Q: What does r²SCAN on r²SCAN+rVV10 geometries give for a surface O atom (bonded to Si, and to Si of the adsorbate; 0.4 Å below the adsorbate-free surface's top heavy atom) beside the adsorbed product of the step O-SiMe(OMe)2* + H2O → O-SiMe(OH)(OMe)* + MeOH (earlier: SiMe(OMe)3 binds at O-H and loses OMe as MeOH) on a-SiO₂ functionalized with OH at 4.1 groups/nm² (at a coverage of 0.69/nm²) (remark: one small patch, and a learned potential made the glass; the surface is metastable, as it has a lower form; the product may have lower forms)?
A: The ground-state QTAIM charge of O is -1.62 e and the Q_Bader of O (final state, incl. core-hole charge) is -0.90 e.

Q: What does r2SCAN give for the Mg_Hf–Ta_Hf complex in ordered Hf₀.₅Zr₀.₅O₂ in #7 (ferroelectric orthorhombic phase with alternating (001) planes of Hf and Zr, q = -1)?
A: The avg. Bader charge (2 O sites, 3.0 Å from defect center) is -1.35 e, the q_Bader(O) for one atom 3.2 Å from the defect center is -1.30 e, the q_Bader(Zr) for one atom 3.3 Å from the defect center is 2.65 e, the q_Bader(O) for one atom 3.7 Å from the defect center is -1.31 e, the q_Bader(O) for one atom 3.8 Å from the defect center is -1.36 e and the avg. Bader charge (2 O sites, 3.9 Å from defect center) is -1.33 e.

Q: What does r²SCAN on r²SCAN+rVV10 geometries give for an O atom (bonded to C; accepting an H bond from O) of intact adsorbed CO2 on hydroxylated m-HfO₂(001) slab with 7.6 bridge-bonded OH per nm² of surface (at a coverage of 0.95/nm²) (remark: a bond of the surface opens)?
A: The ground-state QTAIM charge of O is -1.22 e, the Q_Bader of O (final state, incl. core-hole charge) is -0.68 e and the ΔN_Bader of the adsorbate (core-hole state minus ground state, overestimates charge transfer) is 0.36.

Task: estimate the r²SCAN on r²SCAN+rVV10 geometries result for a surface O atom (bonded to 3 La, and to Ti of the adsorbate; 1.0 Å below the adsorbate-free surface's top heavy atom) beside the adsorbed product of the step O-H* + TiCl4 → O-TiCl3* + HCl on hydroxylated hexagonal La2O3(0001), with 10.0 OH per nm² (coverage 0.83 per nm²) (remark: one of several forms of this termination; the surface is metastable, as it has a lower form; the product may have lower forms).
Answer: ground-state QTAIM charge of O -1.17 e

Task: estimate the r²SCAN on r²SCAN+rVV10 geometries result for an O atom (in C9H17N2O3Zr; bonded to 2 O) of the adsorbed product of the step O-Zr(C5H5)(NMe2)2* + O3 → O-Zr(C5H5)(NMe2)(NMeCH2-OOOH)* (earlier: ZrCp(NMe2)3 binds at O-H and loses NMe2 as HNMe2) on hydroxylated m-ZrO₂(1̄11) slab with 4.5 bridge-bonded OH per nm² of surface (at a coverage of 0.75/nm²) (remark: the product may have lower forms).
Answer: ground-state QTAIM charge of O -0.05 e

Task: estimate the r2SCAN result for the N_O–V_Y complex in C-type yttrium oxide (Y site (6 × O, 2.25–2.33 Å), q = +2).
Answer: q_Bader(O) for one atom 3.4 Å from the defect center -1.41 e, q_Bader(O) for one atom 3.6 Å from the defect center -1.48 e, q_Bader(Y) for one atom 3.7 Å from the defect center 2.19 e, q_Bader(O) for one atom 3.8 Å from the defect center -1.48 e, q_Bader(Y) for one atom 3.8 Å from the defect center 2.19 e and q_Bader(O) for one atom 4.1 Å from the defect center -1.46 e